First-principles data

LiRbHgTe (F-43m) was studied in DFT-r2SCAN, where its formation energy per atom equals -0.7 eV per atom.

Ba2CaBi2 (P-3m1) was studied in DFT-HSE06, where its formation energy per atom equals -1.0 eV per atom.

AlAu4Mg3 (P4/mmm) was studied in mBEEF, where its formation energy per atom equals -0.7 eV per atom.

Within DFT-HSE06, IrPtTaZn (I-4m2) is found to have a formation energy per atom of -0.7 eV per atom.

Within DFT (LDA), ordered In0.5Ga0.5Te (R3m) is found to have a formation energy per atom of -0.3 eV per atom.

ClCsF6 (R-3) was studied in r²SCAN+D3(BJ)-ATM, where its formation energy per atom equals -1.3 eV per atom.

Within PET-OMAD-S (machine-learned potential), Ti2Se (P63/mmc) is found to have a formation energy per atom of -0.8 eV per atom.

Within SevenNet-0 (machine-learned potential), HfPt2 (Cmcm) is found to have a formation energy per atom of -1.1 eV per atom.